Calculated properties

Crystal, Space group, Theory, Result
Ti29N35, "P-1, triclinic", OFR2, crystallographic density Dx 4.90 g cm⁻³; Fermi-level density of states 0.28 per eV per atom
Li2VF6, C2/m, DFT-r2SCAN, crystallographic density Dx 3.07 g cm⁻³; energy relative to the most stable decomposition products 22 meV/atom; cohesive energy per atom 4.64 eV per atom
YGa3, "Pm-3m, cubic", DFT-r2SCAN, crystallographic density Dx 6.46 g cm⁻³; energy relative to the most stable decomposition products 52 meV/atom; Fermi-level density of states 0.43 per eV per atom
ZrNb6Al5, P6/mmm, DFT-r2SCAN, crystallographic density Dx 6.23 g cm⁻³; energy relative to the most stable decomposition products 187 meV/atom; cohesive energy per atom 5.41 eV per atom; Fermi-level density of states 0.48 per eV per atom
Pd5Ga2Ge, Pbam, DFT-r2SCAN, crystallographic density Dx 10.42 g cm⁻³; energy relative to the most stable decomposition products 44 meV/atom; cohesive energy per atom 4.31 eV per atom; Fermi-level density of states 0.38 per eV per atom
Sc4Bi3Sb, "Pm-3m, cubic", r²SCAN+rVV10, crystallographic density Dx 7.31 g cm⁻³; energy relative to the most stable decomposition products 7 meV/atom; cohesive energy per atom 4.33 eV per atom; Fermi-level density of states 0.16 per eV per atom
MoAs2S, P-1, DFT-r2SCAN, crystallographic density Dx 5.63 g cm⁻³; energy relative to the most stable decomposition products 25 meV/atom; cohesive energy per atom 4.02 eV per atom; Fermi-level density of states 0.14 per eV per atom
Cs2NaAs, P63/mmc, r²SCAN+rVV10, crystallographic density Dx 3.87 g cm⁻³; energy relative to the most stable decomposition products -3 meV/atom; cohesive energy per atom 1.93 eV per atom